Calculated properties

When ScAgO₂ (No. 194) is calculated with SCAN (remark: doubtful: it includes the strain energy of another functional's geometry), the formation energy from the elements is -2.6 eV per atom.